Q: What does r2SCAN give for the (110) surface of chalcopyrite CuBSe2 (I-42d) (ending in Se over CuB)?
A: The surface energy γ is 0.29 J/m^2.

Task: estimate the r2SCAN result for the (10-12) surface plane of pyromorphite (lead chlorophosphate) (terminated by O (out of Pb2O), with a half-occupied layer of Pb2O2, O, a half-occupied layer of Pb2P2O2, a half-occupied layer of Pb2O2, 2 Pb (out of Pb2O) and O beneath, from the bulk band edges).
Answer: electron affinity (EA) 2.52 eV

Task: estimate the HSE06 result for C replacing O in silicon pyrophosphate (P6_3/m, #176) (site 12i at 0.06 0.33 0.09).
Answer: ε(2+/+) − Ev 1.95 eV, Ec − ε(2+/+) 6.24 eV, ε(−/2−) − Ev 4.25 eV and Ec − ε(−/2−) 3.93 eV

Q: What does r2SCAN give for the (001) surface of Sn3(PO4)2 (P21/c) (ending in Sn over O)?
A: The surface energy γ is 0.21 J/m^2.